Calculated properties

Q: What does r2SCAN meta-GGA give for GaCuTa (#139)?
A: The formation energy is -0.2 eV per atom.